Computed values

* amorphous SiO2 with 4.1 OH/nm², Mo(CO)6 adsorbed on a full inhibitor layer of pivalic acid (bound by tBuCOOH + OH* → C5H9O2* + H2O; 2.8 per nm²), less one molecule per cell,, in-plane cell area 1.45 nm²: r2SCAN+rVV10 (remark: one patch of a glass that a learned potential made; the slab has a lower form) shortest adsorbate–surface O–H distance (O of the adsorbate, H of the surface) 2.53 angstrom, height of the precursor Mo atom above the topmost heavy atom of the undisturbed layer -0.5 angstrom, Q_Bader(adsorbate) -0.02 e
* amorphous HfO2 with 6.7 OH per nm², tricarbonyl(trimethylenemethane)ruthenium adsorbed on a full inhibitor layer of aniline (bound by aniline + OH* → C6H6N* + H2O; 4.2 per nm²), less one molecule per cell,, 1.19 nm² cell: r2SCAN+rVV10 (remark: one patch of a glass that a learned potential made) shortest adsorbate–surface O–H distance (O of the adsorbate, H of the surface) 2.14 angstrom, height of the precursor Ru atom above the topmost heavy atom of the undisturbed layer -1.3 angstrom, Q_Bader(adsorbate) -0.06 e